Calculated properties

With r²SCAN, we obtain for LiInO2 (I41/amd) (+2% uniaxial strain along [001]) (remark: without LO-TO splitting) a highest phonon wavenumber at q = 0 (without LO–TO splitting) of 573 cm^-1.

Calculations on rhombohedral Sn2CGe (R3m) with PET-MAD-S 1.6 (machine-learned potential) yield a ΔH_f of 0.63 eV per atom.

Calculations on tetragonal ordered Hf0.5Zr0.5O2 (P-4m2) with PBE yield a mean atomic volume of 11.4 Å3/atom.

With PBEsol, we obtain for tetragonal InNbO4 (P-4m2) (at 6 GPa) (remark: doubtful) an average electron effective mass of 0.67 m_e.